{"compound": "antipolar Pbca-HfO2 with 6.25% of the host cations replaced by thulium and 1.56% of the oxygen sites left vacant to compensate", "system": "fully relaxed, single Hf30Tm2O63 SQS", "method": "DFT-LDA", "remark": "not checked against measurements", "ΔE vs. Pca2_1 [meV per formula unit]": -10.4}
{"compound": "(Sr,Ta)-codoped HfO2 in the non-polar Pbcn phase, with Sr on 6.25% and Ta on 12.5% of cation sites", "system": "fully relaxed, single Hf26Ta4Sr2O64 SQS", "method": "DFT (PBEsol)", "remark": "not checked against measurements", "ΔE vs. Pca2_1 [meV per formula unit]": 24.0}
{"compound": "(Ge, Ce):Hf0.5Zr0.5O2, antipolar orthorhombic Pbca, Ge/(all cations) = 6.25%, Ce/(all cations) = 6.25%", "system": "fully relaxed, single Hf14Zr14Ge2Ce2O64 SQS", "method": "DFT-LDA", "remark": "not checked against measurements", "ΔE vs. Pca2_1 [meV per formula unit]": 3.2}
{"compound": "non-polar orthorhombic (Pbcn) HfO2 with C on 1.56% of the anion sites and compensating vacancies on 1.56% of the O sites", "system": "Hf32CO62 supercell, zero stress", "method": "r²SCAN+rVV10", "remark": "not checked against measurements", "ΔE vs. Pca2_1 [meV per formula unit]": 87.7}
{"compound": "antipolar orthorhombic (Pbca) ZrO2 with La on 6.25% of the cation sites and F on 3.12% of the anion sites", "system": "stress-free, one quasi-random Zr30La2O62F2 cell", "method": "r²SCAN+rVV10", "remark": "not checked against measurements", "ΔE vs. Pca2_1 [meV per formula unit]": -6.7}
{"compound": "Ca/Ta co-doped tetragonal HfO2 (P42/nmc) with 6.25% Ca and 12.5% Ta on the cation sites", "system": "fully relaxed, single Hf26Ta4Ca2O64 SQS", "method": "DFT-LDA", "remark": "the same calculation in r2SCAN+rVV10 missed its lab check; the tetragonal cell is distorted, and is tetragonal only on average", "ΔE vs. Pca2_1 [meV per formula unit]": 40.6}
{"compound": "tetragonal (P42/nmc) ZrO2 with S on 6.25% of the anion sites", "system": "stress-free, Zr32O60S4 cell", "method": "r2SCAN meta-GGA", "remark": "the same calculation in r2SCAN+rVV10 missed its lab check; the tetragonal cell is distorted, and is tetragonal only on average", "ΔE vs. Pca2_1 [meV per formula unit]": 31.6}
{"compound": "antipolar orthorhombic (Pbca) HfO2 with Sr on 3.12% of the cation sites, compensating vacancies on 1.56% of the O sites and uncompensated vacancies on 1.56% of the O sites", "system": "stress-free, one quasi-random Hf31SrO62 cell", "method": "DFT-LDA", "remark": "not checked against measurements", "ΔE vs. Pca2_1 [meV per formula unit]": -15.4}
{"compound": "La,Sc-codoped t-ZrO2 (P42/nmc) with 3.12% La and 3.12% Sc on the cation sublattice and 1.56% of O sites vacant for charge compensation", "system": "fully relaxed, single Zr30LaScO63 SQS", "method": "DFT-LDA", "remark": "the same calculation in r2SCAN+rVV10 missed its lab check", "ΔE vs. Pca2_1 [meV per formula unit]": -11.1}
{"compound": "tetragonal (P42/nmc) HfO2 with Sr on 6.25% of the cation sites and Nb on 12.5% of the cation sites", "system": "stress-free, one quasi-random Hf26Nb4Sr2O64 cell", "method": "HSE06 on r²SCAN+rVV10 geometries", "remark": "the same calculation in r2SCAN+rVV10 missed its lab check; the tetragonal cell is distorted, and is tetragonal only on average", "ΔE vs. Pca2_1 [meV per formula unit]": 11.5}
{"compound": "m-HfO2 (space group P21/c) with substitutional La at 3.12% and Y at 3.12% of cation sites plus charge-compensating vacancies at 1.56% of O sites", "system": "fully relaxed, single Hf30LaYO63 SQS", "method": "r2SCAN meta-GGA", "remark": "not checked against measurements", "ΔE vs. Pca2_1 [meV per formula unit]": -41.7}
{"compound": "non-polar orthorhombic (Pbcn) HfO2 with Mg on 3.12% of the cation sites and Nb on 6.25% of the cation sites", "system": "stress-free, one quasi-random Hf29Nb2MgO64 cell", "method": "DFT (PBEsol)", "remark": "not checked against measurements", "ΔE vs. Pca2_1 [meV per formula unit]": 52.4}
{"compound": "(Sr, Nb):HfO2, antipolar orthorhombic Pbca, Sr/(all cations) = 3.12%, Nb/(all cations) = 6.25%", "system": "fully relaxed, single Hf29Nb2SrO64 SQS", "method": "DFT (PBEsol)", "remark": "not checked against measurements", "ΔE vs. Pca2_1 [meV per formula unit]": -17.0}
{"compound": "Ca/Ta co-doped tetragonal Hf0.5Zr0.5O2 (P42/nmc) with 6.25% Ca and 12.5% Ta on the cation sites", "system": "fully relaxed, single Hf13Zr13Ta4Ca2O64 SQS", "method": "r2SCAN meta-GGA", "remark": "the same calculation in r2SCAN+rVV10 missed its lab check; the tetragonal cell is distorted, and is tetragonal only on average", "ΔE vs. Pca2_1 [meV per formula unit]": 23.8}
{"compound": "monoclinic (P21/c) Hf0.5Zr0.5O2 with Cr on 18.8% of the cation sites and compensating vacancies on 4.69% of the O sites", "system": "stress-free, one quasi-random Hf13Zr13Cr6O61 cell", "method": "r²SCAN+rVV10", "remark": "not checked against measurements", "ΔE vs. Pca2_1 [meV per formula unit]": -22.9}
{"compound": "(Zn, W):Hf0.5Zr0.5O2, antipolar orthorhombic Pbca, Zn/(all cations) = 6.25%, W/(all cations) = 6.25%", "system": "fully relaxed, single Hf14Zr14Zn2W2O64 SQS", "method": "DFT-LDA", "remark": "not checked against measurements", "ΔE vs. Pca2_1 [meV per formula unit]": -9.1}